[PBEsol] Pb4Sn4Se2Te5S (C2/m): Voigt–Reuss–Hill shear modulus = 28.75 GPa, aggregate Young's modulus Y (VRH) = 72.24 GPa, highest zone-center phonon frequency of the computed cell = 160.4 cm^-1, isotropic Poisson ratio (VRH) = 0.257, longitudinal sound speed in the polycrystalline material = 3.453 km/s, transverse elastic wave velocity in the polycrystal = 1.976 km/s
[PET-OMat-S (machine-learned potential)] Sc5HfN6 (C2/m): Voigt–Reuss–Hill shear modulus = 161.1 GPa, aggregate Young's modulus Y (VRH) = 383.6 GPa, isotropic Poisson ratio (VRH) = 0.191, longitudinal sound speed in the polycrystalline material = 8.490 km/s, transverse elastic wave velocity in the polycrystal = 5.247 km/s, Debye temperature from elastic wave velocities = 762.7 K
[EAM (force field)] AgCu₂Al₄ intermetallic (I4mm): Voigt–Reuss–Hill shear modulus = 36.29 GPa, aggregate Young's modulus Y (VRH) = 97.79 GPa, elastic tensor component C11 = 163.6 GPa, elastic tensor component C12 = 71.64 GPa, elastic tensor component C13 = 91.89 GPa, elastic tensor component C33 = 125.0 GPa
[BEEF-vdW] Rh2As2TeSe (P21): Voigt–Reuss–Hill shear modulus = 69.72 GPa, aggregate Young's modulus Y (VRH) = 173.2 GPa, highest zone-center phonon frequency of the computed cell = 248.8 cm^-1, isotropic Poisson ratio (VRH) = 0.242, longitudinal sound speed in the polycrystalline material = 5.080 km/s, transverse elastic wave velocity in the polycrystal = 2.963 km/s
[r2SCAN] strontium calcium copper antimonide (SrCa₃Cu₂Sb₂) (P4̄m2): Voigt–Reuss–Hill shear modulus = 24.84 GPa, aggregate Young's modulus Y (VRH) = 62.40 GPa, mixing energy relative to Sr₂CuSb and Ca₂CuSb in the Fm3̄m structure = 8.581 meV atom⁻¹, isotropic Poisson ratio (VRH) = 0.256, longitudinal sound speed in the polycrystalline material = 4.107 km/s, transverse elastic wave velocity in the polycrystal = 2.351 km/s
[PET-OMat-S (machine-learned potential)] calcium ruthenium cobalt silicide (CaRuCoSi₂) (I4̄m2): Voigt–Reuss–Hill shear modulus = 71.03 GPa, aggregate Young's modulus Y (VRH) = 176.2 GPa, elastic tensor component C11 = 212.2 GPa, elastic tensor component C12 = 79.03 GPa, elastic tensor component C13 = 69.78 GPa, elastic tensor component C33 = 165.1 GPa
[r2SCAN] irarsite (IrAsS) (P213): Voigt–Reuss–Hill shear modulus = 123.0 GPa, aggregate Young's modulus Y (VRH) = 301.2 GPa, elastic tensor component C11 = 400.8 GPa, elastic tensor component C12 = 72.49 GPa, elastic tensor component C44 = 101.3 GPa, isotropic Poisson ratio (VRH) = 0.224
[PBEsol] Cd₃S₃TeZn (Cm): Voigt–Reuss–Hill shear modulus = 18.08 GPa, aggregate Young's modulus Y (VRH) = 48.97 GPa, isotropic Poisson ratio (VRH) = 0.354, longitudinal sound speed in the polycrystalline material = 3.955 km/s, transverse elastic wave velocity in the polycrystal = 1.879 km/s
[MACE-MPA-0+D3(BJ) (machine-learned potential)] lead zinc telluride (PbZnTe₂) (R3m): Voigt–Reuss–Hill shear modulus = 9.74 GPa, aggregate Young's modulus Y (VRH) = 26.00 GPa, elastic tensor component C11 = 50.92 GPa, elastic tensor component C12 = 21.57 GPa, elastic tensor component C13 = 16.69 GPa, elastic tensor component C33 = 32.44 GPa
[PBEsol0] MgCd3S4 (P-43m): Voigt–Reuss–Hill shear modulus = 19.06 GPa, aggregate Young's modulus Y (VRH) = 52.11 GPa, mixing energy relative to CdS and MgS in the F4̄3m structure = -0.028 meV atom⁻¹, isotropic Poisson ratio (VRH) = 0.367, longitudinal sound speed in the polycrystalline material = 4.625 km/s, transverse elastic wave velocity in the polycrystal = 2.121 km/s
[PET-OMAD-S (machine-learned potential)] LiAuH2 (R-3m): Voigt–Reuss–Hill shear modulus = 18.53 GPa, aggregate Young's modulus Y (VRH) = 48.74 GPa, elastic tensor component C11 = 61.94 GPa, elastic tensor component C12 = 34.17 GPa, elastic tensor component C13 = 26.71 GPa, elastic tensor component C33 = 101.8 GPa
[GFN1-xTB (tight binding)] ordered WS₁.₅Se₀.₅ (P2/m) (remark: doubtful: it relaxed to a cell whose proportions differ from the given one's by over 8%): Voigt–Reuss–Hill shear modulus = 37.34 GPa, aggregate Young's modulus Y (VRH) = 92.99 GPa, isotropic Poisson ratio (VRH) = 0.245